Formula & Symmetry & Case & Theory & Remark & Highest-frequency Γ mode without LO–TO splitting [cm^-1] \\
\hline
tetragonal Cu2TlAlS4 & I-42m & - & PET-OMAD-S (machine-learned potential) & without LO-TO splitting & 444 \\
trigonal La3Mg2Ga & P-3m1 & - & DFT-HSE06 & without LO-TO splitting & 208 \\
trigonal AgC2N3 & P3_121 & sheared by +4.5% between the [0001] and [11-20] axes & DFT-r2SCAN & without LO-TO splitting & 2391 \\
rhombohedral LaIrCo2 & R-3m & cell parameters taken from LaFeCo2 & DFT-r2SCAN & without LO-TO splitting & 290 \\
orthorhombic GaAlBSb3 & Imm2 & - & PET-MAD-S 1.6 (machine-learned potential) & without LO-TO splitting & 508 \\
trigonal ScKTe2 & P-3m1 & - & vdW-DF2 & without LO-TO splitting & 216 \\
two-layer pseudowollastonite (CaSiO3) & C2/c & -1% biaxial strain parallel to (001) & DFT-r2SCAN & without LO-TO splitting & 1175 \\
trigonal Hf6CNO & P312 & -3% uniaxial strain parallel to [1-100] & DFT-PBEsol & without LO-TO splitting & 631 \\